gallium vanadium oxide (GaVO4) (#12) by HSE12 -> incompressibility 142 GPa
Mg-Ca compound Mg3Ca (#225), constrained to the Mg3La lattice by PBEsol -> density of states N(E) averaged over approximately E_F ± 0.2 eV 0.596 states/eV per atom, mean magnitude of the group velocity on the Fermi surface 6.315 10⁵ m/s, ħω_p (directional average) 5.022 eV, ⟨ρλ⟩ (orientational average) 14.12 10⁻¹⁶ Ω m²
magnesium mercury zinc sulfide (Mg2HgZnS4) (#121) by PBEsol -> m_h* (harmonic average over directions) 0.436 m0, G_VRH 20.49 GPa, Young's modulus E in the Hill approximation 55.45 GPa, elastic modulus C11 79.99 GPa, elastic modulus C12 56.58 GPa, elastic modulus C13 54.34 GPa
Ag2Hg4B2Se3S5 (P1) by r2SCAN -> m_h* (harmonic average over directions) 0.269 m0, frequency of the highest optical mode at Γ in the computed cell 643.2 cm^-1, mixing energy relative to AgHg2BS4 and AgHg2BSe4 in the Pmn21 structure -4.338 meV per atom